Computed values

LDA run on cubic diamond (carbon), (111) face, slab thickness 14.4 Å, H-passivated finished: electron affinity (EA) = 0.98 eV
GGA-PBEsol run on (110) rock-salt potassium hydride surface, 11.9 Å thick film finished: electron affinity (EA) = 0.81 eV